We ran r2SCAN+SOC on a Zn atom occupying a Si lattice site (5-fold site) in MgLa2Cu4Si3 in No. 21 (1/9 substitution) and found that its DOS within ~0.4 eV of EF is 0.455 states/eV per atom.

When a Sb atom occupying a Bi lattice site (3-fold site) in BiAt in No. 12 (1/12 substitution) is calculated with PET-MAD-S 1.6+D3(BJ) (machine-learned potential), the substitutional energy is 0.07 eV.

We ran HSE06 on MgNi2H3 (110) in No. 64 (film 6.0 angstroms in thickness) and found that its DOS within ~0.2 eV of EF is 0.105 states/eV per atom.

When Ti3MoRuCo in No. 99 is calculated with MS1, the DOS within ~0.4 eV of EF is 0.733 states/eV per atom.

We ran EAM (force field) on Ta2WCu (110) in No. 123 (film 11.5 angstroms in thickness) and found that its surface energy γ is 2.15 J/m^2.

We ran PBEsol+DMFT on Ta2TiO6 in No. 8 and found that its computed band gap Eg is 0.00 eV.

When a neutral missing Se atom (site 5 of 7) in Hf3SnSSe7 in No. 156 (supercell size: 36 atoms) is calculated with EV93 (remark: doubtful: the moment doesn't fit the electron count, so bands are partly filled on this k-mesh), the net spin magnetization integrated over the cell is 1.731 μ_B and the maximum local spin moment is 0.319 μ_B.

We ran r2SCAN on YSc4AlN6 (100) in No. 12 (film 14.2 angstroms in thickness) (remark: doubtful: the cell's symmetry or starting geometry may have kept it from a lower structure) and found that its surface energy γ is 2.88 J/m^2.

We ran PBEsol on a neutral missing Au atom in Au2Ag5Al in No. 55 (supercell size: 32 atoms) and found that its DOS within ~0.4 eV of EF is 0.281 states/eV per atom.

We ran PBEsol on RuCoNiAl in No. 119 and found that its bulk modulus B is 212 GPa.

We ran HSE06 on the (101) surface of ZnAl2Se4 in I-42m (4.9 Å film) and found that its electron affinity (EA) is 4.67 eV.

We ran SCAN on ilmenite nickel titanate (remark: not the ground state) and found that its maximum local spin moment is 1.657 μ_B. As measured, NiTiO3 (R-3) has an ordered moment of 2.3 μB (for Ni, neutron diffraction).

We ran v2-sregTM on PtNi6Sn in P-6m2 and found that its DOS within ~0.4 eV of EF is 1.296 states/eV per atom, its spin polarization P close to the Fermi level is -36.46 % and its maximum local spin moment is 0.354 μ_B.

When neutral H at an interstitial site in Hf5TaC2 in No. 156 (supercell size: 32 atoms) is calculated with PBEsol, the DOS within ~0.4 eV of EF is 0.758 states/eV per atom.

We ran HSE06 on Zn substituting for Ni (4-fold site) in AuNi5Te8 in I-4m2 (1 in 10) and found that its substitutional energy is -0.11 eV.

When K2CdSnS4 (100) in No. 5 (film 14.2 angstroms in thickness) is calculated with HSE06, the electron affinity (EA) is 3.46 eV.

We ran TM on neutral H at an interstitial site in Ti3Ni4Ge2Si2 in No. 12 (pure-element reservoirs, 33-atom supercell) (remark: doubtful: it includes the strain energy of another functional's geometry) and found that its defect formation energy is 0.68 eV.

We ran r2SCAN on YLuS3 in No. 63 and found that its ΔHf is -2.37 eV per atom.

We ran vdW-DF-cx on a Se atom occupying an As lattice site in Al3N2As in No. 119 (doped with 11.1% selenium, biaxially strained by -0.75% in the ordered crystal's own (001) plane) and found that its DOS within ~0.4 eV of EF is 0.135 states/eV per atom.

When Nb4VRu3 in No. 65 is calculated with r2SCAN, the DOS within ~0.4 eV of EF is 0.779 states/eV per atom and the formation energy referenced to the Cmmm phases of V5Ru3 and Nb5Ru3 is 10.13 meV per atom.

We ran r2SCAN on the (100) surface of MoNiSi in Pnma (11.9 Å film) and found that its work function φ is 4.84 eV.

When Li substituting for Al in AlSb in F-43m (1 in 27) is calculated with r2SCAN+rVV10 (remark: doubtful: the moment doesn't fit the electron count, so bands are partly filled on this k-mesh), the net spin magnetization integrated over the cell is 1.25 μ_B and the maximum local spin moment is 0.097 μ_B.

When the (010) surface of Cs2PdAuO4 in Amm2 (10.4 Å film) is calculated with PBEsol, the DOS within ~0.2 eV of EF is 0.728 states/eV per atom.

When HfNi2Ga (110) in No. 225 (film 8.5 angstroms in thickness) is calculated with PBEsol, the work function φ is 4.11 eV.